MgCu4Sn (space group F-43m), r2SCAN structure by HSE06 hybrid DFT -> ρ₀λ product (constant mean free path approximation) 24.0 ×10⁻¹⁶ Ω m²
NbRuB (space group Pmma), r2SCAN-relaxed structure, b < c < a by r2SCAN meta-GGA -> resistivity–mean free path product for transport along a, constant-λ approximation 23.0 ×10⁻¹⁶ Ω m², ρ₀λ product along b (constant mean free path approximation) 7.94 ×10⁻¹⁶ Ω m², ρλ along the c axis at constant λ 34.7 ×10⁻¹⁶ Ω m², product of bulk resistivity and electron mean free path ρ_0λ (constant λ, conductivity averaged over directions) 15.1 ×10⁻¹⁶ Ω m²
B13C2 (space group R-3m), after r2SCAN structural relaxation by LAK -> resistivity–mean free path product for transport along a, constant-λ approximation 23.1 ×10⁻¹⁶ Ω m², ρλ along the c axis at constant λ 12.8 ×10⁻¹⁶ Ω m², product of bulk resistivity and electron mean free path ρ_0λ (constant λ, conductivity averaged over directions) 18.2 ×10⁻¹⁶ Ω m²
La3TlC (space group Pm-3m), after r2SCAN structural relaxation by DFT (PBEsol) -> ρ₀λ product (constant mean free path approximation) 24.8 ×10⁻¹⁶ Ω m²
La3V2N6 (space group I4/mmm), after r2SCAN structural relaxation by HSE06 hybrid DFT -> resistivity–mean free path product for transport along a, constant-λ approximation 23.6 ×10⁻¹⁶ Ω m², ρλ along the c axis at constant λ 982 ×10⁻¹⁶ Ω m², product of bulk resistivity and electron mean free path ρ_0λ (constant λ, conductivity averaged over directions) 35.0 ×10⁻¹⁶ Ω m²
CrB4 (space group Pnnm), r2SCAN structure, axes c < a < b by r2SCAN meta-GGA -> resistivity–mean free path product for transport along a, constant-λ approximation 31.7 ×10⁻¹⁶ Ω m², ρ₀λ product along b (constant mean free path approximation) 40.6 ×10⁻¹⁶ Ω m², ρλ along the c axis at constant λ 111 ×10⁻¹⁶ Ω m², product of bulk resistivity and electron mean free path ρ_0λ (constant λ, conductivity averaged over directions) 46.1 ×10⁻¹⁶ Ω m²
BaNi2P4 (space group I4/mmm), after r2SCAN structural relaxation by r²SCAN+SOC -> resistivity–mean free path product for transport along a, constant-λ approximation 18.6 ×10⁻¹⁶ Ω m², ρλ along the c axis at constant λ 20.3 ×10⁻¹⁶ Ω m², product of bulk resistivity and electron mean free path ρ_0λ (constant λ, conductivity averaged over directions) 19.1 ×10⁻¹⁶ Ω m²
LuNiSn (space group Pnma), r2SCAN-relaxed structure, b < a < c by r2SCAN meta-GGA -> resistivity–mean free path product for transport along a, constant-λ approximation 19.5 ×10⁻¹⁶ Ω m², ρ₀λ product along b (constant mean free path approximation) 12.1 ×10⁻¹⁶ Ω m², ρλ along the c axis at constant λ 24.0 ×10⁻¹⁶ Ω m², product of bulk resistivity and electron mean free path ρ_0λ (constant λ, conductivity averaged over directions) 17.1 ×10⁻¹⁶ Ω m²
Li2PdAl (space group F-43m) by DFT (PBEsol) (remark: not checked against measurements) -> ρ₀λ product (constant mean free path approximation) 8.17 ×10⁻¹⁶ Ω m²
CaAg (space group Cmcm), r²SCAN geometry, a < c < b setting by LAK -> resistivity–mean free path product for transport along a, constant-λ approximation 16.4 ×10⁻¹⁶ Ω m², ρ₀λ product along b (constant mean free path approximation) 14.9 ×10⁻¹⁶ Ω m², ρλ along the c axis at constant λ 10.1 ×10⁻¹⁶ Ω m², product of bulk resistivity and electron mean free path ρ_0λ (constant λ, conductivity averaged over directions) 13.2 ×10⁻¹⁶ Ω m²
BaCuAs (space group P63/mmc), r2SCAN structure by DFT (PBEsol) (remark: without dispersion, so weakly bound layers or chains may lie too far apart; it has a gap, or nearly one, in some functional, so may be no metal) -> resistivity–mean free path product for transport along a, constant-λ approximation 96.2 ×10⁻¹⁶ Ω m², ρλ along the c axis at constant λ 202 ×10⁻¹⁶ Ω m², product of bulk resistivity and electron mean free path ρ_0λ (constant λ, conductivity averaged over directions) 117 ×10⁻¹⁶ Ω m²
KRh2As2 (space group I4/mmm), after r2SCAN structural relaxation by DFT (PBEsol) -> resistivity–mean free path product for transport along a, constant-λ approximation 17.6 ×10⁻¹⁶ Ω m², ρλ along the c axis at constant λ 104 ×10⁻¹⁶ Ω m², product of bulk resistivity and electron mean free path ρ_0λ (constant λ, conductivity averaged over directions) 24.3 ×10⁻¹⁶ Ω m²